Simulation summary

GaZn4Li7N6 (space group C222) was studied in r²SCAN, where its formation energy from the elements equals -0.5 eV per atom.

Within r2SCAN+rVV10, SiTe2 (space group R3) is found to have a formation energy from the elements of 0.0 eV per atom.

Y2Be17 (space group R-3m) was studied in r²SCAN, where its formation energy from the elements equals -0.1 eV per atom.

Within r2SCAN+U, MnScAlO4 (space group Pnma) is found to have a formation energy from the elements of -3.1 eV per atom.

Within r²SCAN, RbSc15O4 (space group P-3m1) is found to have a formation energy from the elements of -1.2 eV per atom.

Pb2Hf5H4 (space group I4/mmm) was studied in r²SCAN, where its formation energy from the elements equals -0.3 eV per atom.

PtIrRh (space group P-3m1) was studied in r²SCAN, where its formation energy from the elements equals 0.0 eV per atom.

Within r²SCAN, NiScO3 (space group P21/c) is found to have a formation energy from the elements of -2.5 eV per atom.